First-principles data

| formula | system | theory | length of the new H-N bond in the product [Å] | length of the new O-B bond in the product [Å] |
|---|---|---|---|---|
| single-layer h-BN | reaction H2O → OH* + H* (dissociative adsorption), 1.35 nm² supercell | r²SCAN+rVV10 | 1.04 | 1.47 |